Calculated properties

adsorbed CH3C layer on the Si-terminated (021) surface of C49-phase TiSi2 (lattice constants a < c < b), in-plane cell area 1.36 nm² | RPBE//rev-vdW-DF2 (remark: not checked against measurements) | average formation energy per adsorbate at a coverage of 0.7 nm⁻², relative to gas-phase CH4 and H2 2.07 eV | average formation energy per adsorbate at a coverage of 3.7 nm⁻², relative to gas-phase CH4 and H2 2.12 eV | average formation energy per adsorbate at a coverage of 5.2 nm⁻², relative to gas-phase CH4 and H2 2.38 eV | average formation energy per adsorbate at a coverage of 7.4 nm⁻², relative to gas-phase CH4 and H2 2.69 eV | average formation energy per adsorbate at a coverage of 8.1 nm⁻², relative to gas-phase CH4 and H2 2.92 eV
3-layer stack of GaSe in AbbA CaaC AccA stacking, stacking sequence read from the bottom up, capital letters denote anions | rev-vdW-DF2 with spin-orbit coupling (remark: not checked against measurements) | fraction of the CBM state localized on layer 2 from the bottom 38 % | fraction of the CBM state localized on layer 3 from the bottom 31 %
hydrogenated amorphous silicon carbonitride (SiCN:H) with 39% H (modelled as Si36N22C28H54), reaction Si-H + HF → Si-F + H2 of one molecule with one Si-H bond, at one 1.49 Å bond picked as typical, with the attacked Si bonded to 1 H and 3 C, and the leaving H to 1 Si | r2SCAN on r2SCAN+rVV10 geometries (remark: the same calculation in r2SCAN+rVV10 missed its lab check on reaction energies; the glass is a bond-switching model) | reaction energy ΔE (from the isolated molecule and bare glass, byproduct released as gas, negative if favorable) -1.47 eV
ZrCuGe [Pnma], geometry optimized at the r²SCAN level, axis convention b < a < c | LAK + Boltzmann transport with a constant mean free path (remark: the same calculation in r2SCAN missed its lab check) | low-field Hall coefficient R0 for H ∥ a at T = 295 K 3.48 ×10⁻¹⁰ m³/C | ordinary Hall coefficient for B ∥ b and ωcτ ≪ 1 at 295 K (RH < 0 for electrons) 3.69 ×10⁻¹⁰ m³/C | low-field ordinary Hall coefficient RH at 295 K for B ∥ c 0.897 ×10⁻¹⁰ m³/C | direction-averaged ordinary low-field Hall coefficient RH at 295 K (negative for electrons) 2.69 ×10⁻¹⁰ m³/C
amorphous In-Ga-Zn-O (In:Ga:Zn = 1:3:2), O atom (bonded to 2 In, 1 Ga and 1 Zn at 1.87 to 2.40 Å), pristine, quenched model 3 | r²SCAN (remark: such values missed their lab check; a learned potential made the glass) | ¹⁷O NMR quadrupolar coupling parameter C_Q -2.26 MHz | asymmetry parameter η of the electric field gradient tensor 0.70
gas-phase reaction HfCl4 + Si(NH2)4 → Hf(NH2)Cl3 + SiCl(NH2)3, second reactant: a molecular model of an amino group; surface modeled: silicon nitride | PBE0-D3(BJ)//ωB97X-D3(BJ) (remark: not checked against measurements; the saddle lies below the separated products; another of the model's groups binds in the highest saddle, which may lie too low) | 298 K activation enthalpy for the singlet channel measured from the separated-reactant asymptote -29.3 kJ mol⁻¹
clean W(110) surface, surface W atom (bonded to 10 W, and to C and Ru of the adsorbate; 0.1 Å above the adsorbate-free surface's top heavy atom) beside reacted tricarbonyl(1,3-cyclohexadiene)ruthenium (split into C8H8O2Ru (on W) and CO (on W)), coverage 0.88 × 10¹⁴ cm⁻² | r2SCAN on r2SCAN+rVV10 geometries (remark: other products may be lower) | Bader charge on W in the ground state 0.41 e | Bader atomic charge q(W) in the core-hole final state, hole charge counted -0.20 e
α-Al2O3 [R-3c], Cr on Al's site, net spin 3 μB at charge 0 and 4 μB at charge -1 | r²SCAN (remark: such energies were too low in their lab check) | vertical emission energy for recombination of a conduction band electron with the defect in charge state 0 0.09 eV | Franck-Condon photoionization energy for electron release from charge -1 3.19 eV | Eem for hole capture at q = -1 (vertical, if radiative) 3.96 eV | vertical excitation energy from the VBM to the defect level, initial charge state 0 7.06 eV
SiCl2CH3* dissociation to SiClCH3* + Cl* at the (0001) surface of ruthenium | RPBE//rev-vdW-DF2 (remark: not checked against measurements) | ΔE_rxn (species adsorbed separately) -0.71 eV
bare Cu(111) versus methylated amorphous SiO2 (a model of SiOCH), with 2.8 Si-CH3 and 1.4 OH per nm², initial uptake of bis(ethylcyclopentadienyl)ruthenium after the inhibitor butylphosphonic acid (100 Pa; a full layer wherever it stays), P_prec = 10 Pa | transition-state theory on rev-vdW-DF2//r2SCAN+rVV10 (no better than guessing on published processes) (remark: this method missed its lab check on sticking probabilities; first steps on ideal surfaces, not a film's selectivity; one patch of a glass that a learned potential made; the slab may have a lower form; this approach missed its lab check on selectivity; uptake on Cu(111) is rough) | lg of the substrate-to-substrate uptake rate ratio, Cu(111) divided by SiOCH, T = 150 °C -19.0 | lg of the substrate-to-substrate uptake rate ratio, Cu(111) divided by SiOCH, T = 250 °C -15.4 | lg of the substrate-to-substrate uptake rate ratio, Cu(111) divided by SiOCH, T = 350 °C -12.9
silicon (Si), Al substitutional complexed with an Al substitutional, charge -1, spin 1/2, about D3d symmetry, nucleus: Si with 4 Si at 2.35 to 2.36 Å, 5.86 Å from the atom with the most spin, mean of 6 alike | r2SCAN on HSE06 geometries (remark: the isotropic part lacks core polarization) | isotropic part of the ²⁹Si hyperfine tensor -8.38 MHz | axial component b of the ²⁹Si hyperfine tensor (A∥ = a + 2b) -1.50 MHz
a-SiO2 (4.1 OH/nm²), reaction O-[C3H9Si]* + InMe3 → O-InMe2* + [C3H9Si]Me (InMe3 = trimethylindium) at a full inhibitor layer of (dimethylamino)trimethylsilane (bound by SiMe3(NMe2) + H* → SiC3H9* + C2H7N; 2.8 per nm²), less one molecule per cell,, surface cell area 1.45 nm², p = 10 Pa | transition-state theory on optB88-vdW//r2SCAN+rVV10 (remark: not checked against measurements; one patch of a glass that a learned potential made; the slab has a lower form; with estimated vibrations) | log10(k/s⁻¹) from the adsorbed state at 250 °C -8.6
the aqueous cleavage of the Si-O bond of SiF3-OSiH3 (a cluster model of SiO2) by HF2⁻ with NH4⁺, 3 further explicit waters, etchant at 1 mol/L, its parts already together, associative path | LC-ωPBE-D3(BJ)/SMD//B3LYP-D4 (remark: this method missed its lab check) | Gibbs free energy of association of the separated reactants into the reactant complex at 25 °C 24.1 kJ mol⁻¹ | Gibbs free energy difference ΔG at 25 °C of transition state 1 (Si-F formation accompanied by H transfer) with respect to the sum of the isolated reactants 28.6 kJ mol⁻¹ | relative free energy ΔG of the adduct IM1 at 25 °C (separated reactants taken as zero) -14.4 kJ mol⁻¹ | Gibbs free energy of TS2 (Si–F bond formation and 3 H transfers) relative to the separated reactants at 25 °C 8.4 kJ mol⁻¹ | Gibbs free energy change from the separated reactants to the second intermediate, an adduct, at 25 °C -31.2 kJ mol⁻¹ | ΔG‡ for Si-O bond cleavage via TS3 measured from the separated reactants at 25 °C -8.6 kJ mol⁻¹
a-HfO2 between two TiN(001) contacts (5.2 extra O/nm²), model's 14 Hf atoms bonded to six O in the amorphous HfO2 in a stack | PBEsol on r2SCAN geometries (remark: atoms' shifts narrowly missed their lab check; one small model of the interface; the stack has a lower, rebuilt form; the shift's zero is unsure by a few tenths of an eV; the frozen core made Hf's shifts 21% too large in test molecules) | mean hafnium 4f core-level binding-energy shift (initial state) from the average over the amorphous HfO2 region 3 to 5.5 Å from the metal -0.19 eV | min. initial-state Hf 4f BE shift vs. the mean BE in a-HfO2, 3–5.5 Å from the metal -0.55 eV | maximum initial-state Hf 4f core-level shift relative to the mean line in amorphous HfO2 3 to 5.5 Å from the metal 0.23 eV
(0001) face of beta-Si3N4 bearing 6.0 NH2 and 6.0 NH species per square nanometre, C atom (bonded to H, O and 2 C; one of 4 alike) of intact adsorbed Hf(OiPr)4, coverage 0.67 × 10¹⁴ cm⁻² | r2SCAN+rVV10 | internuclear distance of the carbon-hydrogen bond 1.10 Å | internuclear distance of the carbon-oxygen bond 1.41 Å | bond length d(C-C) 1.52 Å | perpendicular height above the outermost heavy atom of the adsorbate-free substrate 3.5 Å
isolated slab with 5 metal-atom layers built from bulk P42/nmc ZrO2 in the (001) orientation, indices in the a, b, c = 3.6, 3.6, 5.2 Å setting, adsorbate-free | one-shot HSE06 on r2SCAN+rVV10 orbitals and geometries (remark: not checked against measurements; the k-mesh can miss a band edge) | average bulk-based EA of the two surfaces 3.00 eV
aqueous conversion of [In(C3H11N2)(OH)(H2O)4]³⁺ (octahedral, singlet, ligand bound by 1 amine N, protonated at amine N) to [In(C3H10N2)(H2O)4]³⁺ (octahedral, singlet, ligand bound by 2 amine N), balanced by liquid water; ligand, in any protonation state: 1,3-diaminopropane | PBE0-D3(BJ)/SMD//B3LYP-D4 with no outer waters (remark: not checked against measurements) | Gibbs energy change under standard-state conditions at 25 °C -11.5 kJ mol⁻¹
zinc-blende Si0.5Ge0.5, Tc-for-Si substitution, atomically ordered alloy, net magnetization 1 μB/cell (q = 0), 0 μB/cell (q = -1) | r²SCAN (remark: this method missed its lab check) | (-/0) charge transition level above the VBM 0.22 eV | (-/0) charge transition level below the CBM 0.55 eV
Ta on W's site beside O on Se's site in free-standing monolayer 2H-WSe2 | rev-vdW-DF2 (remark: such values missed their lab check) | (-/0) charge transition level above the VBM 0.43 eV | (-/0) charge transition level below the CBM 1.17 eV | CTL (0/-1) w.r.t. vacuum -4.88 eV
Ti-doped t-ZrO2 (P42/nmc, 12.5% Ti on cation sites), epitaxial constraint: polar phase (001), biaxial strain -2%, orientation of lowest energy for this phase, 1 SQS, Zr28Ti4O64 | DFT-LDA (remark: not checked against measurements) | smallest of the three pseudocubic lattice parameters 4.872 Å | bpc (apc ≤ bpc ≤ cpc) 5.062 Å | longest pseudocubic axis 5.082 Å
amorphous In-Ga-Zn-O (In:Ga:Zn = 1:1:2), O atom (neighbours Ga at 1.89 Å (which has 3 O), Zn at 1.98 Å (4 O), Zn at 2.07 Å (4 O), In at 2.27 Å (6 O); 2.43 Å from the defect) at an O vacancy (charge 0; the missing O was bonded to 2 Ga and 1 Zn; nearest metals Ga at 1.4 Å, Ga at 1.4 Å, Zn at 2.1 Å, In at 3.1 Å and Zn at 3.2 Å), broadening of 1 eV, energy axis shifted so the ZnO peak matches experiment | LAK with a full core hole on r2SCAN geometries (remark: such values missed their lab check; a learned potential made the glass) | O K-edge XANES onset energy at σ = 0.25 Mb 532.07 eV | absorption-weighted mean photon energy ⟨E⟩ at the O K edge from 528 to 548 eV 538.53 eV | O K-edge XAS peak position (1st of 2 peaks) 533.5 eV | O K-edge XAS peak position (peak 2 of 2) 544.7 eV
wurtzite GaN, 180° domain wall, (21-30) wall plane, IDB* inversion domain boundary, kinks every 2½ unit cells, wall step by motion of these kinks, biaxial strain of -2% normal to the c axis | HSE06 on r2SCAN+rVV10 geometries (remark: not checked against measurements) | domain wall energy per unit area 396.7 mJ/m² | domain-wall sideways-motion barrier per unit area (entire wall advancing one step) 244.9 mJ/m²
aqueous [Au(C2O4)(H2O)2]⁺, square planar, singlet, ligand bound by 2 carboxyl O; ligand, in any protonation state: oxalate | ωB97M-V/SMD//B3LYP-D4 with no outer waters | intrinsic atomic orbital (IAO) charge of the Au atom 1.54 e | intrinsic atomic orbital charge on the oxalate ligand -1.07 e | ⟨q_IAO⟩ of the H₂O ligands 0.26 e | IAO charge on the most positive H 0.471 e
dissociative electron attachment to gas-phase CrCl2 yielding Cl⁻ and CrCl | ωB97M-V//ωB97X-D3(BJ) (remark: not checked against measurements) | thermodynamic threshold energy at 0 K 0.22 eV
clean Mo(110) surface, tricarbonyl(trimethylenemethane)ruthenium adsorbed on a full inhibitor layer of butanethiol (bound by BuSH → C4H9S* + ½ H2; 5.9 per nm²), less one molecule per cell,, surface cell area 1.54 nm², p = 10 Pa | transition-state theory on rev-vdW-DF2//r2SCAN+rVV10 (remark: not checked against measurements; with estimated vibrations) | log10 of the equilibrium fractional coverage by the intact molecule at 250 °C, ignoring reactions -11.2
SiCl3N(C(CH3)(NCH3))(CH3)* → Me-amd* + SiCl3* on the Ni/Si-terminated NiSi(111) surface, Me-amd: N,N'-dimethylacetamidinate | harmonic transition-state theory on r2SCAN+rVV10//rev-vdW-DF2 (remark: the same calculation in rev-vdW-DF2 missed its lab check on barriers; a lower, chelated state may have been missed; only an estimate, as no saddle converged) | log10(k1/s⁻¹), forward step, T = 200 °C 5.1 | log10(k1/s⁻¹), forward step, T = 300 °C 6.6 | log10(k1/s⁻¹), forward step, T = 400 °C 7.7
the gas-phase dissociative ionization e⁻ + AlCl3(NH3) → AlCl3 + NH3⁺ + 2 e⁻ | ωB97M-V//ωB97X-D3(BJ) (remark: not checked against measurements) | thermodynamic threshold energy at 0 K 11.68 eV
Ga2O3 in the amorphous phase, O atom (bonded to 3 Ga; 1.76 Å from the defect) at interstitial H (charge -1; as a hydroxyl; nearest metals Ga at 2.4 Å, Ga at 2.4 Å, Ga at 2.5 Å, Ga at 2.8 Å and Ga at 3.2 Å) | r²SCAN (remark: not checked against measurements; a learned potential made the glass; metals trap two of the electrons, and in HSE06 such forms are almost never as stable as charge +1; includes a lasting rearrangement of the glass; without the cell's charged background, about 0.2 eV higher per unit of positive charge; with the core hole its sign may differ) | O 1s binding energy shift without final-state effects, relative to the O average in the defect-free film 0.45 eV | initial-state chemical shift of the O 1s XPS binding energy from the same atom's defect-free value 0.20 eV
wurtzite AlN with Sc on 25% of the cation sites, with the dopants filling whole columns along c, stress-free, Al36Sc12N48 cell, lowest unconstrained path found for polarization reversal in 48 formula units | HSE06 on r2SCAN+rVV10 geometries (remark: not checked against measurements) | barrier height for polarization switching 73.4 meV per formula unit
magnesium oxide (MgO), interstitial Al atom, at the energy minimum of the migration path | GGA-PBEsol (remark: not checked against measurements) | isotropic elastic dipole in charge state +3 with the Fermi level at the VBM (positive for lattice expansion) 28.5 eV
gaseous CH3NHCCH, 10 Pa in 100 Pa N2 | unimolecular rate theory on ωB97M-V//PBE0-D3(BJ) (remark: this method missed its lab check on main-group rates; faster routes may be missing) | decadic logarithm of the maximum total rate coefficient for single-step unimolecular decomposition in s⁻¹ at 100 °C -21.3 | decadic logarithm of the maximum total rate coefficient for single-step unimolecular decomposition in s⁻¹ at 200 °C -13.2 | decadic logarithm of the maximum total rate coefficient for single-step unimolecular decomposition in s⁻¹ at 300 °C -8.0 | decadic logarithm of the maximum total rate coefficient for single-step unimolecular decomposition in s⁻¹ at 400 °C -4.6 | minimum possible temperature for the overall single-step unimolecular decomposition rate to reach 0.01 s⁻¹ 510 °C
gas-phase dissociative ionization e⁻ + BBr3(SMe2) → BBr3⁺ + Me2S + 2 e⁻ | PBE0-D3(BJ)//ωB97X-D3(BJ) (remark: not checked against measurements) | thermodynamic threshold energy at 0 K 11.12 eV